{"formula": "As(OEt)3 adsorbed on α-cristobalite SiO2(101) with 4.9 single silanols per nm²", "case": "coverage 0.61 per nm², intact", "xc": "HSE06-D3//r²SCAN+rVV10", "remark": "the same calculation in r2SCAN+rVV10 missed its lab check", "adsorption energy E_ads (negative = exothermic) [eV]": -1.19}
{"formula": "acetone adsorbed on fluorinated α-Al2O3(0001), with 15.3 bridging F per nm²", "case": "coverage 0.73 per nm², intact", "xc": "ωB97M-V//r²SCAN+rVV10", "remark": "not checked against measurements", "adsorption energy E_ads (negative = exothermic) [eV]": -0.35}
{"formula": "MeCHO adsorbed on bare Ru(0001)", "case": "coverage 0.99 per nm², intact", "xc": "rev-vdW-DF2", "remark": "the same calculation in r2SCAN+rVV10 missed its lab check; at best metastable, as a reacted form is lower in r2SCAN+rVV10", "adsorption energy E_ads (negative = exothermic) [eV]": -1.20}
{"formula": "MoOBr adsorbed on Si-terminated tetragonal MoSi2(112)", "xc": "RPBE//rev-vdW-DF2", "remark": "the same calculation in rev-vdW-DF2 missed its lab check", "E_ads (negative if bound) [eV]": -4.61, "E_f (vs. Mo(s), HBr(g), H2O(g), H2(g)) [eV]": -1.93}
{"formula": "AlHMe2 adsorbed on hydroxylated monoclinic HfO2(-111), with 2.3 terminal OH and 2.3 bridging OH per nm²", "case": "coverage 0.76 per nm², intact", "xc": "ωB97M-V//r²SCAN+rVV10", "remark": "not checked against measurements; counts from the monomer, though the vapour can be largely dimers; a bond of the surface opens", "adsorption energy E_ads (negative = exothermic) [eV]": -2.71}
{"formula": "IrH(PF3)4* on Ir(111)", "xc": "rev-vdW-DF2", "remark": "this method missed its lab check; some starts fell apart, so it may be short-lived", "E_ads (negative if bound) [eV]": -0.65, "E_f (vs. Ir(s), HF(g), PH3(g), H2(g)) [eV]": -8.26}
{"formula": "SiBr4 adsorbed on a bare anatase TiO2(101) slab", "case": "coverage 0.86 per nm², intact", "xc": "HSE06-D3//r²SCAN+rVV10", "remark": "not checked against measurements; at best metastable, as a reacted form is lower in r2SCAN+rVV10", "adsorption energy E_ads (negative = exothermic) [eV]": -1.44}
{"formula": "SiHMe3 adsorbed on Si(110), with one H on each top Si atom", "case": "coverage 0.80 per nm², intact", "xc": "HSE06-D3//r²SCAN+rVV10", "remark": "not checked against measurements", "adsorption energy E_ads (negative = exothermic) [eV]": -0.36}
{"formula": "RuCpEt(CO)2 adsorbed on β-Si3N4(0001) with 6.0 F and 6.0 NH per nm²", "case": "coverage 0.67 per nm², intact", "xc": "ωB97M-V//r²SCAN+rVV10", "remark": "not checked against measurements", "adsorption energy E_ads (negative = exothermic) [eV]": -0.71}
{"formula": "benzaldehyde adsorbed on Mo(110), with half a layer of O in threefold hollows (2×1)", "case": "coverage 0.89 per nm², intact", "xc": "rev-vdW-DF2", "remark": "not checked against measurements", "adsorption energy E_ads (negative = exothermic) [eV]": -1.49}
{"formula": "adsorbed NH3 on the NH-terminated TiN(111) surface, with NH groups occupying all of the next N positions", "case": "coverage 1.08 per nm², intact", "xc": "rev-vdW-DF2", "remark": "not checked against measurements; an idealized termination", "adsorption energy E_ads (negative = exothermic) [eV]": -0.20}
{"formula": "aniline adsorbed on hydroxylated bixbyite Y2O3(111), with 3.1 bridging OH per nm²", "case": "coverage 0.52 per nm², intact", "xc": "ωB97M-V//r²SCAN+rVV10", "remark": "not checked against measurements; a bond of the surface opens", "adsorption energy E_ads (negative = exothermic) [eV]": -1.47}
{"formula": "H adatom on Cl-terminated Ge(100)-(2×1) (one Cl per dimer atom)", "case": "coverage 0.78 per nm²", "xc": "rev-vdW-DF2//r²SCAN+rVV10", "remark": "not checked against measurements; distant slab atoms move, so it may depend on the cell's size; a bond of the surface opens", "adsorption energy E_ads (negative = exothermic) [eV]": -1.56, "adsorption energy per half H2 molecule consumed, free H2 as reference [eV]": 0.87}
{"formula": "EtI adsorbed on bare Cu2O(111)", "case": "coverage 0.81 per nm², intact", "xc": "ωB97M-V//r²SCAN+rVV10", "remark": "not checked against measurements", "adsorption energy E_ads (negative = exothermic) [eV]": -1.39}
{"formula": "Al(acac)Cl2 on the Al/Ir-terminated IrAl(110) surface", "case": "acac: acetylacetonate", "xc": "r²SCAN+rVV10//rev-vdW-DF2", "remark": "the same calculation in rev-vdW-DF2 missed its lab check; some starts fell apart, so it may be short-lived", "E_ads (negative if bound) [eV]": -2.15, "energy of formation from Al(s), CH4(g), H2O(g), HCl(g) and H2(g) [eV]": -0.59}
{"formula": "atomic H adsorbed on a free sheet of graphene", "case": "coverage 0.77 per nm²", "xc": "RPBE-D3//r²SCAN+rVV10", "remark": "not checked against measurements", "adsorption energy E_ads (negative = exothermic) [eV]": -0.81, "adsorption energy per half H2 molecule consumed, free H2 as reference [eV]": 1.48}
{"formula": "SiH4 adsorbed on GaAs(100)-(2×2), ending in As-S pairs", "case": "coverage 0.78 per nm², intact", "xc": "ωB97M-V//r²SCAN+rVV10", "remark": "not checked against measurements", "adsorption energy E_ads (negative = exothermic) [eV]": -0.37}
{"formula": "iPrOH adsorbed on bare amorphous InGaZnO4", "case": "coverage 0.86 per nm², intact", "xc": "ωB97M-V//r²SCAN+rVV10", "remark": "not checked against measurements; one small patch, and a learned potential made the glass", "adsorption energy E_ads (negative = exothermic) [eV]": -1.79}